Compound	Space group	System	Functional	Result
Au8Zn2Sn	#12	(100) slab, 14.1 Å film	optB88-vdW	calculated energy gap 0.00 eV
phosphonium bromide	#129	2D sheet, 1 layer	rVV10	cleavage energy Ecl 0.56 J/m^2
MoVTe4	#164	-	r2SCAN+rVV10	largest single-site spin moment (m_max) 1.242 Bohr magnetons
In3GaAsSb3	#160	-	PBEsol	C44 20.86 GPa; VRH Poisson's ratio 0.291; empirically predicted hardness HV 3.446 GPa; isotropic aggregate VP 3.707 km s⁻¹; transverse sound velocity vt of the polycrystalline aggregate 2.013 km s⁻¹; Debye temperature ΘD from the average sound velocity 211.7 K